Simulation summary

| crystal | symmetry | method | remark | mixing enthalpy with respect to R-3m VZn$_{3}$Ga$_{3}$ and R-3m VCd$_{3}$Ga$_{3}$ [meV atom⁻¹] |
|---|---|---|---|---|
| VZn2CdGa3 | C2/m | r2SCAN | doubtful: the cell and its end members may not have kept one structure | 16.55 |